{"formula": "Cd1 S3 Se3 Zn5", "sg": "R3, No. 146", "case": "neutral sulfur vacancy (VS) (site 1 of 3), 24-atom cell, from the pure elements", "xc": "LDA", "defect formation enthalpy ΔHf [eV]": 4.06}
{"formula": "Ba1 Fe1 I1 O6", "sg": "P312, No. 149", "case": "neutral iodine self-interstitial (I_i), 27-atom cell, from the pure elements", "xc": "PBEsol", "remark": "not the ground state", "defect formation enthalpy ΔHf [eV]": 2.20}